An O atom (bonded to 2 Ga and 1 Zn; 2.78 Å from the defect) at an O vacancy holding two H (charge +2; as one H on metal and a hydroxyl; the missing O was bonded to 2 Ga and 2 Zn; nearest metals Ga at 1.7 Å, Ga at 2.3 Å, Zn at 2.4 Å, Zn at 2.5 Å and Ga at 3.5 Å) in amorphous Ga-Zn oxide (Ga:Zn = 2:1) was studied in r2SCAN meta-GGA (remark: not checked against measurements; a learned potential made the glass; without the cell's charged background, about 0.2 eV higher per unit of positive charge; with the core hole its sign may differ), where its initial-state contribution to the O 1s binding energy shift from the average over O atoms in the defect-free film equals 0.17 eV and its change in the atom's initial-state O 1s binding energy on introducing the defect equals 0.20 eV.
Within r2SCAN meta-GGA, an O atom (bonded to 2 In and 1 Ga; 3.35 Å from the defect) at an O vacancy holding one H (charge -1; as H on metal; the missing O was bonded to 1 In and 2 Ga; nearest metals Ga at 1.3 Å, Ga at 1.8 Å, In at 2.4 Å, Ga at 3.1 Å and Ga at 3.6 Å) in a-In-Ga-O (cation ratio In:Ga = 1:5) (remark: not checked against measurements; a learned potential made the glass; the structure isn't a minimum in HSE06; it may ionize in a larger cell; metals trap two of the electrons, and in HSE06 such forms are almost never as stable as charge +1; without the cell's charged background, about 0.2 eV higher per unit of positive charge; with the core hole its sign may differ) is found to have an initial-state contribution to the O 1s binding energy shift from the average over O atoms in the defect-free film of -0.69 eV and a change in the atom's initial-state O 1s binding energy on introducing the defect of -0.39 eV.
An O atom (bonded to 2 Ga and 1 Zn; 2.51 Å from the defect) at an O vacancy holding one H (charge +1; as H on metal; the missing O was bonded to 2 Ga and 1 Zn; nearest metals Ga at 1.6 Å, Zn at 2.3 Å, Ga at 2.8 Å, Ga at 2.8 Å and Ga at 3.2 Å) in a-Ga-Zn-O (cation ratio Ga:Zn = 5:1) was studied in r2SCAN meta-GGA (remark: not checked against measurements; a learned potential made the glass; without the cell's charged background, about 0.2 eV higher per unit of positive charge; with the core hole its sign may differ), where its initial-state contribution to the O 1s binding energy shift from the average over O atoms in the defect-free film equals 0.38 eV and its change in the atom's initial-state O 1s binding energy on introducing the defect equals 0.43 eV.
Within r2SCAN meta-GGA, an O atom (bonded to 1 In and 4 Zn; 2.44 Å from the defect) at interstitial H (charge +1; as a hydroxyl; nearest metals Zn at 2.4 Å, Zn at 2.5 Å, Zn at 2.6 Å, Zn at 2.7 Å and In at 2.7 Å) in a-In-Zn-O (cation ratio In:Zn = 1:2) (remark: not checked against measurements; a learned potential made the glass; without the cell's charged background, about 0.2 eV higher per unit of positive charge; with the core hole its sign may differ) is found to have an initial-state contribution to the O 1s binding energy shift from the average over O atoms in the defect-free film of 0.25 eV and a change in the atom's initial-state O 1s binding energy on introducing the defect of 0.12 eV.
An O atom (bonded to 1 In and 3 Zn; to 2 In and 2 Zn without the defect; 2.79 Å from the defect) at an O vacancy holding two H (charge 0; as two H on metals; the missing O was bonded to 3 In; nearest metals In at 2.0 Å, In at 2.1 Å, In at 2.2 Å, In at 3.3 Å and Zn at 3.3 Å) in a-In-Zn-O (cation ratio In:Zn = 5:1) was studied in r2SCAN meta-GGA (remark: not checked against measurements; a learned potential made the glass; with the core hole its sign may differ), where its initial-state contribution to the O 1s binding energy shift from the average over O atoms in the defect-free film equals -0.12 eV and its change in the atom's initial-state O 1s binding energy on introducing the defect equals 0.13 eV.
Within r2SCAN meta-GGA, an O atom (bonded to 1 In, 2 Ga and 1 Zn; 3.52 Å from the defect) at an O vacancy holding one H (charge +1; as H on metal; the missing O was bonded to 1 In, 1 Ga and 2 Zn; nearest metals Zn at 1.8 Å, Zn at 1.9 Å, In at 2.2 Å, Ga at 2.3 Å and Zn at 3.4 Å) in In-Ga-Zn oxide (amorphous, 2:1:3 metal atomic ratio) (remark: not checked against measurements; a learned potential made the glass; without the cell's charged background, about 0.2 eV higher per unit of positive charge; with the core hole its sign may differ) is found to have an initial-state contribution to the O 1s binding energy shift from the average over O atoms in the defect-free film of 0.96 eV and a change in the atom's initial-state O 1s binding energy on introducing the defect of 0.28 eV.
An O atom (bonded to 1 In and 3 Zn; 3.81 Å from the defect) at interstitial H (charge +1; as a hydroxyl; nearest metals In at 2.5 Å, Zn at 2.5 Å, Zn at 2.6 Å, Zn at 2.8 Å and Zn at 2.8 Å) in amorphous In-Zn oxide (In:Zn = 1:5) was studied in r2SCAN meta-GGA (remark: not checked against measurements; a learned potential made the glass; includes a lasting rearrangement of the glass; without the cell's charged background, about 0.2 eV higher per unit of positive charge; with the core hole its sign may differ), where its initial-state contribution to the O 1s binding energy shift from the average over O atoms in the defect-free film equals 0.03 eV and its change in the atom's initial-state O 1s binding energy on introducing the defect equals 0.25 eV.
Within r2SCAN meta-GGA, an O atom (neighbours Zn at 1.94 Å (which has 4 O), Zn at 1.95 Å (4 O), Zn at 1.97 Å (4 O), Zn at 2.09 Å (4 O); 2.63 Å from the defect) at interstitial H (charge -1; as H on metal; nearest metals Zn at 1.8 Å, Zn at 1.8 Å, Zn at 2.6 Å, Zn at 2.8 Å and Zn at 2.8 Å) in a-Ga-Zn-O (cation ratio Ga:Zn = 1:5) (remark: not checked against measurements; a learned potential made the glass; usually not the lowest form at this charge; without the cell's charged background, about 0.2 eV higher per unit of positive charge; with the core hole its sign may differ) is found to have an initial-state contribution to the O 1s binding energy shift from the average over O atoms in the defect-free film of -0.61 eV and a change in the atom's initial-state O 1s binding energy on introducing the defect of -0.37 eV.